GaN(10-10), with one NH2 on each top Ga and one H on each top N, reaction N-GaMe2* + NH2 → N-GaMe(NH2)* + Me (ligand's substitution by a radical; following N-H* + GaMe3 → N-GaMe2* + CH4; the grafted Ga is bonded to one N and one NH2 of the surface), 0.99 nm² cell by r2SCAN+rVV10 → Bader charge of the reacting Ga atom at the transition state 1.56 e, Bader charge of the reacting C atom at the transition state -0.15 e, Bader charge of the reacting N atom at the transition state -1.17 e